Computed values

Task: estimate the PBEsol result for NiAg3In2 [Pm].
Answer: near-Fermi-level density of states (DOS, window half-width ≈ 0.4 eV) 0.396 states/eV per atom

Q: What does PBEsol give for MgGaN [P4/nmm, #129] (remark: doubtful)?
A: The near-Fermi-level density of states (DOS, window half-width ≈ 0.4 eV) is 0.106 states/eV per atom.

Task: estimate the LAK result for Au₂AgPd₅In₂ [Pm, #6].
Answer: near-Fermi-level density of states (DOS, window half-width ≈ 0.4 eV) 0.384 states/eV per atom

Task: estimate the PW91 result for TiTaV2O8 [P2/m].
Answer: near-Fermi-level density of states (DOS, window half-width ≈ 0.4 eV) 0.475 states/eV per atom, spin polarisation in the vicinity of the Fermi level 93.65 % and maximum atom-resolved spin moment 1.310 μB